Calculated properties

## SiO2(101) (α-cristobalite, 4.9 single silanols/nm²), band of the symmetric C-H stretch of CH2 bonded to C and O (one mode per cell) at the reacting site after the step O-H* + SiMe3(OEt) → O-SiMe2(OEt)* + CH4, 1.6 nm² cell
rev-vdW-DF2 results
remark: such values missed their lab check in r2SCAN+rVV10; the product may have lower forms
harmonic frequency: 2915 1/cm